Computed values

r2SCAN on r2SCAN+rVV10 geometries run on AlN(0001), with three F for every four top Al atoms, surface Al atom (bonded to F and 3 N; 1.7 Å below the adsorbate-free surface's top heavy atom; one of 3 alike) beside intact adsorbed acetylacetone (enol), coverage 1.00 per nm² (remark: the slab has an unscreened polarization field; a bond of the surface opens) finished: atoms-in-molecules (AIM) charge on Al in the ground state = 2.43 e, Al Bader charge (core-hole state, incl. hole charge) = 2.79 e, full span of initial-state Al 2p3/2 XPS shifts within the set of like atoms (highest − lowest) = 0.09 eV